With LAK on r²SCAN geometries, we obtain for an O atom (bonded to 1 In and 2 Zn; 3.90 Å from the defect) at interstitial H (charge +1; as a hydroxyl; nearest metals Zn at 2.3 Å, Zn at 2.6 Å, Zn at 2.6 Å, Zn at 2.7 Å and Ga at 2.8 Å) in amorphous form of InGaZnO$_{4}$ (remark: such values missed their lab check; a learned potential made the glass; the sign means little, as η is near 1) an oxygen-17 quadrupolar coupling C_Q of 4.21 MHz.